Calculated properties

gas-phase dissociative electron attachment e⁻ + SiH3(vinyl) → SiH2(vinyl)⁻ + H / ωB97M-V//ωB97X-D3(BJ) (remark: not checked against measurements) / Eth (thermochemical, 0 K) 2.49 eV
ferroelectric orthorhombic HfO₂, sodium substituting for hafnium, with the pure elements as reservoirs / r²SCAN with HSE06 band edges (remark: not checked against measurements) / formation energy ΔEf with the Fermi level at the center of the bandgap 6.59 eV / most stable charge state with the Fermi level at midgap -3 e
H-terminated Si(100)-(2×1), one H per dimer atom, etch step (*Si)Si(OH)3 + H2O(g) → *SiH + Si(OH)4(g) (H2O breaking the last Si-Si back bond; once the site has reacted with 2 H2O), 1.18 nm² cell / transition-state theory on ωB97M-V//r²SCAN+rVV10 (remark: r2SCAN+rVV10 missed its lab check on barriers; a higher saddle may lie on the way) / log10 of the rate per empty site in s⁻¹ for gas-phase reactant at 1 Torr crossing the barrier at 25 °C -17.7 / log10 of the rate per empty site in s⁻¹ for gas-phase reactant at 1 Torr crossing the barrier at 250 °C -9.3 / log10 of the rate per empty site in s⁻¹ for gas-phase reactant at 1 Torr crossing the barrier at 600 °C -4.7 / log10 of the first-order rate constant in s⁻¹ for reaction of the adsorbed reactant at 25 °C -13.6 / log10 of the first-order rate constant in s⁻¹ for reaction of the adsorbed reactant at 250 °C -2.7 / log10 of the first-order rate constant in s⁻¹ for reaction of the adsorbed reactant at 600 °C 3.1
bare amorphous InGaZnO₄ substrate, Cl atom (in ClF2; bonded to 2 F, and to O of the surface) of reacted ClF3 (split into ClF2 (on In and O) and F (on Zn)), coverage 0.86 per nm² / r²SCAN+rVV10 (remark: one small patch, and a learned potential made the glass; other products may be lower) / length of the shortest chlorine–fluorine bond 1.68 Å / longest Cl–F bond length 1.96 Å / Cl(adsorbate)-O(surface) bond distance 1.60 Å / z coordinate relative to the highest non-hydrogen atom of the slab without adsorbate 1.0 Å